First-principles data

With r²SCAN+rVV10 shifted to the HSE06 gap, we obtain for K2Tb2ZrSe6 [C2/m] a static refractive index n(0) of 2.41, an optical permittivity ε_opt of 5.82, an optical constant n at 589 nm of 2.67, a zero-frequency electronic birefringence Δn(0) of 0.236, a birefringence value (Δn) at λ = 589 nm of 0.385 and a direct absorption onset at α = 1 μm⁻¹ of 2.81 eV. Calculations on CeUO₅ [#15] with r²SCAN shifted to the HSE06 gap yield a static refractive index n(0) of 2.21, an optical permittivity ε_opt of 4.88, an optical constant n at 589 nm of 2.31, a zero-frequency electronic birefringence Δn(0) of 0.262, a birefringence value (Δn) at λ = 589 nm of 0.292 and an Abbe coefficient of 15. Calculations on K₃NaPa₂Te₆ [#12] with r²SCAN+rVV10 shifted to the HSE06 gap yield a static refractive index n(0) of 2.26, an optical permittivity ε_opt of 5.13, an optical constant n at 589 nm of 2.39, a zero-frequency electronic birefringence Δn(0) of 0.120, a birefringence value (Δn) at λ = 589 nm of 0.160 and a direct absorption onset at α = 1 μm⁻¹ of 2.54 eV. Calculations on Fr2HgF5 [P4/mmm] with r²SCAN shifted to the HSE06 gap yield a static refractive index n(0) of 1.63, an optical permittivity ε_opt of 2.65, an optical constant n at 589 nm of 1.73, a zero-frequency electronic birefringence Δn(0) of 0.163, a birefringence value (Δn) at λ = 589 nm of 0.291 and a direct absorption onset at α = 1 μm⁻¹ of 2.22 eV. With r²SCAN+rVV10 shifted to the HSE06 gap, we obtain for ordered Mg₀.₅Zn₀.₅Se [#122] a static refractive index n(0) of 2.27, an optical permittivity ε_opt of 5.14, an optical constant n at 589 nm of 2.38, a zero-frequency electronic birefringence Δn(0) of 0.007, a birefringence value (Δn) at λ = 589 nm of 0.009 and an Abbe coefficient of 15. Calculations on LiGd₄AuO₈ [#65] with r²SCAN shifted to the HSE06 gap yield a static refractive index n(0) of 2.10, an optical permittivity ε_opt of 4.40, an optical constant n at 589 nm of 2.14, a zero-frequency electronic birefringence Δn(0) of 0.165, a birefringence value (Δn) at λ = 589 nm of 0.184 and an Abbe coefficient of 34. Calculations on Ca₃CuNi₂(PO₄)₄ [#15] with r²SCAN+U shifted to the HSE06 gap yield a static refractive index n(0) of 1.67, an optical permittivity ε_opt of 2.78, an optical constant n at 589 nm of 1.69, a zero-frequency electronic birefringence Δn(0) of 0.043, a birefringence value (Δn) at λ = 589 nm of 0.049 and an Abbe coefficient of 51. Calculations on BPSe₄ [#82] with r²SCAN shifted to the HSE06 gap yield a static refractive index n(0) of 2.67, an optical permittivity ε_opt of 7.11, an optical constant n at 589 nm of 2.88, a zero-frequency electronic birefringence Δn(0) of 0.137, a birefringence value (Δn) at λ = 589 nm of 0.149 and a direct absorption onset at α = 1 μm⁻¹ of 2.77 eV. With r²SCAN+rVV10 shifted to the HSE06 gap, we obtain for LaMg₃Sb₃ [#148] a static refractive index n(0) of 3.25, an optical permittivity ε_opt of 10.6, an optical constant n at 589 nm of 4.53, a zero-frequency electronic birefringence Δn(0) of 0.151, a birefringence value (Δn) at λ = 589 nm of 0.120 and a direct absorption onset at α = 1 μm⁻¹ of 1.78 eV. Calculations on NH₄YbCl₃ [#146] with r²SCAN shifted to the HSE06 gap yield a static refractive index n(0) of 1.66, an optical permittivity ε_opt of 2.74, an optical constant n at 589 nm of 1.69, a zero-frequency electronic birefringence Δn(0) of 0.003, a birefringence value (Δn) at λ = 589 nm of 0.002 and a direct absorption onset at α = 1 μm⁻¹ of 3.13 eV. With r²SCAN shifted to the HSE06 gap, we obtain for Mg3(OH)2F4 [Pnnm] a static refractive index n(0) of 1.44, an optical permittivity ε_opt of 2.07, an optical constant n at 589 nm of 1.44, a zero-frequency electronic birefringence Δn(0) of 0.013, a birefringence value (Δn) at λ = 589 nm of 0.012 and an Abbe coefficient of 100. Calculations on Li₂CuF₆ [#58] with r²SCAN shifted to the HSE06 gap yield a static refractive index n(0) of 1.83, an optical permittivity ε_opt of 3.34, an optical constant n at 589 nm of 1.98, a zero-frequency electronic birefringence Δn(0) of 0.150, a birefringence value (Δn) at λ = 589 nm of 0.217 and a direct absorption onset at α = 1 μm⁻¹ of 2.25 eV. Calculations on Tb₂Au₅F₂₁ [#2] with r²SCAN shifted to the HSE06 gap yield a static refractive index n(0) of 1.66, an optical permittivity ε_opt of 2.77, an optical constant n at 589 nm of 1.69, a zero-frequency electronic birefringence Δn(0) of 0.072, a birefringence value (Δn) at λ = 589 nm of 0.078 and an Abbe coefficient of 38. Calculations on Tl₃MnCl₅ [#140] with r²SCAN+U+rVV10 shifted to the HSE06 gap yield a static refractive index n(0) of 2.05, an optical permittivity ε_opt of 4.19, an optical constant n at 589 nm of 2.12, a zero-frequency electronic birefringence Δn(0) of 0.048, a birefringence value (Δn) at λ = 589 nm of 0.059 and an Abbe coefficient of 20. With r²SCAN shifted to the HSE06 gap, we obtain for SrNb2O3(PO4)2 [R-3m] a static refractive index n(0) of 1.91, an optical permittivity ε_opt of 3.65, an optical constant n at 589 nm of 1.97, a zero-frequency electronic birefringence Δn(0) of 0.024, a birefringence value (Δn) at λ = 589 nm of 0.046 and an Abbe coefficient of 19. With r²SCAN+rVV10 shifted to the HSE06 gap, we obtain for Cs₂LiRhCl₆ [#164] a static refractive index n(0) of 1.84, an optical permittivity ε_opt of 3.38, an optical constant n at 589 nm of 1.88, a zero-frequency electronic birefringence Δn(0) of 0.007, a birefringence value (Δn) at λ = 589 nm of 0.008 and an Abbe coefficient of 26.